crystal & space group & case & functional & remark & result \\
\hline
BC8 elemental tin & - & (110) facet, 8.4 Å film, hydrogen-capped & vdW-DF2 & - & conduction band minimum below the vacuum level 4.7 eV \\
rhombohedral aluminum(III) oxide & R$\bar{3}$, no. 148 & (11$\bar{2}$0) facet, 7.2 Å film & PBE0@PBE & - & E$_{vac}$ − E$_{VBM}$ 9.0 eV \\
hexagonal Cr$_{2}$CO & P$\bar{6}$m2, no. 187 & - & revPBE & doubtful & theoretical energy band gap 0.0 eV \\
zinc aluminate spinel & - & - & HSE06@PBE & - & theoretical maximum gap around the Fermi energy 5.997 eV; theoretical electronic gap between occupied and empty levels 5.997 eV \\
orthorhombic Si$_{7}$C$_{3}$Ge$_{4}$ & Imm2, no. 44 & - & PET-OMAD-S (machine-learned potential) & - & compression modulus 118 GPa \\
orthorhombic magnesium zinc telluride MgZn$_{2}$Te$_{3}$ & Imm2, no. 44 & neutral Va$_{\mathrm{Te}}$ defect (next to 2 Mg and 2 Zn), 30-atom cell & r²SCAN+rVV10 & - & theoretical maximum gap around the Fermi energy 1.987 eV; theoretical electronic gap between occupied and empty levels 1.987 eV \\
rhombohedral zirconium niobium carbide ZrNb$_{3}$C$_{4}$ & R$\bar{3}$m, no. 166 & - & DFT-PBEsol & - & density of states within about 0.4 eV of the Fermi energy 0.329 states/eV per atom \\
orthorhombic titanium orthosilicate & Cmmm, no. 65 & (100) facet, 9.4 Å film & DFT-r2SCAN & - & E$_{vac}$ − E$_{VBM}$ 7.8 eV \\